{"formula": "orthorhombic Ni9Cd2B9", "sg": "Cmcm", "xc": "r2SCAN", "magnetic moment per atom [μB/atom]": 0.00}